Computed values

Calculations on MgSn3O4 [I4mm] with DFT-r2SCAN (remark: doubtful: differences from other cells or methods may come from unequal k-meshes, smearings or other settings) yield a CBM effective mass of 0.48 m_0.

With DFT-r2SCAN, we obtain for tetragonal RbKNaReO4 [No. 82] a CBM effective mass of 1.91 m_0.

With DFT-r2SCAN, we obtain for monoclinic Cd4Sn2Se3S5 [No. 6] a CBM effective mass of 0.22 m_0.

With r²SCAN+D3(BJ)-ATM, we obtain for Y2CdMgAs2O2 [P-4m2] a CBM effective mass of 1.25 m_0.

Calculations on CsYMnBr6 [P312] with r²SCAN+rVV10 (remark: doubtful) yield a CBM effective mass of 2.76 m_0.

Calculations on CdMgZnO3 [Cmc21] with DFT-r2SCAN yield a CBM effective mass of 0.25 m_0.

With HSE06+D3(BJ), we obtain for In3GaSe3S [Pm] a CBM effective mass of 0.14 m_0.

With optPBE-vdW, we obtain for tetragonal Pb4SSe2Te [No. 123] (remark: doubtful: the gap is so narrow that the bands may be inverted) a CBM effective mass of 0.13 m_0.

With DFT-r2SCAN, we obtain for monoclinic In5GaP4As2 [No. 8] a CBM effective mass of 0.06 m_0.

Calculations on BaSeP2O8 [C2/m] with r²SCAN+D3(BJ) (remark: doubtful) yield a CBM effective mass of 1.02 m_0.

Calculations on Ag2Al6As3PTe4 [Fmm2] with DFT-r2SCAN yield a CBM effective mass of 0.39 m_0.

With TASK, we obtain for AgZnAsO4 [I-4] a CBM effective mass of 0.40 m_0.

Calculations on orthorhombic CdMg3S3Se [No. 38] with DFT-r2SCAN yield a CBM effective mass of 0.23 m_0.

With DFT-HSE06, we obtain for monoclinic Mg2Cd2SeTe3 [No. 6] a CBM effective mass of 0.16 m_0.

Calculations on monoclinic Pb4HgSe5 [No. 12] with DFT-r2SCAN yield a CBM effective mass of 0.16 m_0.

With DFT (LDA), we obtain for orthorhombic CdGaNO [No. 29] a CBM effective mass of 0.11 m_0.

With EV93, we obtain for orthorhombic Pb8Se3S3Te2 [No. 22] (remark: doubtful) a CBM effective mass of 0.20 m_0.

Calculations on orthorhombic SrCaSe2S2 [No. 30] with vdW-DF-cx yield a CBM effective mass of 0.43 m_0.

With DFT-r2SCAN, we obtain for Rb4Cd4O2SeS3 [P1] a CBM effective mass of 0.26 m_0.

With r²SCAN+D3(BJ), we obtain for monoclinic HfZr4SSe9 [No. 8] (remark: doubtful) a CBM effective mass of 0.53 m_0.

Calculations on rhombohedral CsRbInBiI6 [No. 146] with DFT-HSE06 yield a CBM effective mass of 0.26 m_0.

With LMBJ, we obtain for Mg5STe4 [I-4m2] a CBM effective mass of 0.31 m_0.

Calculations on rhombohedral GaAl2B2As5 [No. 160] with DFT-PBEsol (remark: doubtful: the gap is so narrow that the bands may be inverted) yield a CBM effective mass of 0.23 m_0.

With rVV10, we obtain for trigonal Mg2Al2Se3Te2 [No. 164] a CBM effective mass of 0.31 m_0.

Calculations on AcBr2I [Cmcm] with DFT-r2SCAN yield a CBM effective mass of 0.62 m_0.

With DFT-PBEsol, we obtain for rhombohedral ordered Sn2.5Ge0.5N4 [No. 166] a CBM effective mass of 0.10 m_0.

With DFT-HSE06, we obtain for rhombohedral RaSnF6 [No. 148] a CBM effective mass of 0.55 m_0.

Calculations on tetragonal Zr2Pt2GaBi [No. 122] with DFT-r2SCAN yield a CBM effective mass of 0.84 m_0.

With DFT (LDA), we obtain for tetragonal CdInGaGeN4 [No. 82] a CBM effective mass of 0.09 m_0.

Calculations on orthorhombic Cs2Li2CdHgSe4 [No. 21] with DFT-PBEsol yield a CBM effective mass of 0.17 m_0.

With DFT-PBEsol, we obtain for monoclinic BaCuCrTeS2 [No. 11] (remark: doubtful: the gap is so narrow that the bands may be inverted) a CBM effective mass of 0.57 m_0.

With r²SCAN+rVV10, we obtain for tetragonal AgCd2GaSe4 [No. 121] a CBM effective mass of 0.09 m_0.